DFT results

Compound & Symmetry & Case & Method & Remark & Result & expt. \\
\hline
TiVO$_{4}$ & I-4m2 & -0.5% strain applied along the [001] axis & PBE & - & density of states within about 0.2 eV of the Fermi level 0.544 states/eV per atom; spin polarisation near the Fermi level 94.90 %; largest spin moment on one atom 0.790 μB; energy relative to the unstrained cell 0.074 meV/atom; uniaxial stress, positive in tension -0.482 GPa & - \\
BaMnPd$_{2}$ & P4/mmm & - & r2SCAN & - & density of states within about 0.2 eV of the Fermi level 0.384 states/eV per atom; mean Fermi velocity 4.972 10⁵ m/s; spin polarisation near the Fermi level 19.42 %; largest spin moment on one atom 4.314 μB & - \\
Sc2YBAs4 & Pmmm & at 5 GPa & PBEsol & - & density of states within about 0.2 eV of the Fermi level 0.402 states/eV per atom & - \\
Ge3S4Se2 & P-3m1 & - & r2SCAN & - & density of states within about 0.2 eV of the Fermi level 0.108 states/eV per atom & - \\
Rb$_{4}$VS$_{4}$ & P-43m & - & PBE & - & density of states within about 0.2 eV of the Fermi level 0.582 states/eV per atom; spin polarisation near the Fermi level 100 %; largest spin moment on one atom 0.957 μB & - \\
Sr$_{2}$NiWS$_{6}$ & Fm-3m & - & PBEsol & - & density of states within about 0.2 eV of the Fermi level 0.469 states/eV per atom & - \\
Ti$_{2}$SeS & Imm2 & under biaxial strain of +1.5% in the (100) plane & LDA & doubtful & density of states within about 0.2 eV of the Fermi level 0.184 states/eV per atom & - \\
GaB$_{2}$N$_{2}$Sb & Cm & at a pressure of 4 GPa & r2SCAN & - & density of states within about 0.2 eV of the Fermi level 0.302 states/eV per atom & - \\
CoNi$_{2}$Al$_{3}$ & P4/mmm & +4.5% [100]/[001] shear strain & r2SCAN+rVV10 & - & density of states within about 0.2 eV of the Fermi level 0.437 states/eV per atom & - \\
TaVN2 & P-6m2 & -2% biaxial strain in the (0001) plane & r2SCAN & - & density of states within about 0.2 eV of the Fermi level 0.052 states/eV per atom; energy relative to the unstrained cell 20.23 meV/atom; mean in-plane stress, positive in tension -17.03 GPa & - \\
NiAl & P2$_{1}$3 & lattice fixed to that of PtAl & PBE & - & density of states within about 0.2 eV of the Fermi level 0.389 states/eV per atom & - \\
NiAl$_{7}$ & Cmmm & -2% strain applied along the [100] axis & PBE & - & density of states within about 0.2 eV of the Fermi level 0.389 states/eV per atom; energy relative to the unstrained cell 2.323 meV/atom; uniaxial stress, positive in tension -1.783 GPa & - \\
GaC & P6$_{3}$/mmc & lattice fixed to that of NbC & BLYP & - & density of states within about 0.2 eV of the Fermi level 0.486 states/eV per atom; mean Fermi velocity 5.911 10⁵ m/s & - \\
Ag$_{2}$In & P6$_{3}$/mmc & - & vdW-DF-C09 & - & density of states within about 0.2 eV of the Fermi level 0.236 states/eV per atom & - \\
BiP & F-43m & - & PBE & - & density of states within about 0.2 eV of the Fermi level 0.445 states/eV per atom; energy relative to the R3m structure 287.0 meV/atom & - \\
CrVO4 & Cmmm & - & LDA & - & density of states within about 0.2 eV of the Fermi level 0.436 states/eV per atom; spin polarisation near the Fermi level 62.12 %; largest spin moment on one atom 2.120 μB & CrVO4 (CrVO4 type, Cmcm): ordered moment 2.1 μB (for Cr, neutron diffraction) \\